DFT results

1. cubic Mg-Hf-Zn compound MgHfZn2(110) surface (space group Fm-3m, cubic), 6.9 Å slab: r2SCAN+SOC E_surf 1.4 J m⁻²
2. Al2PAs (space group P1): OFR2 calculated max. energy gap near EF 1.800 eV, calculated occupied-unoccupied gap 1.800 eV